Q: What does RPBE ΔSCF on r2SCAN+rVV10 geometries give for a surface Mo atom (bonded to O and 10 Mo, and to 2 O and Ru of the adsorbate; 1.0 Å below the adsorbate-free surface's top heavy atom) beside reacted RuO4 (split into O3Ru (on Mo) and O (on Mo)) on Mo(110) surface with a 1/2 ML (2×1) oxygen overlayer in threefold sites (surface coverage 0.89 nm⁻²) (remark: its lab check passed, but had no case like this; other products may be lower)?
A: The EB(Mo 3d5/2) (EF = 0, calibrated to one experimental line) is 228.37 eV and the Mo 3d5/2 relative binding energy (substrate line set to zero) is 0.47 eV.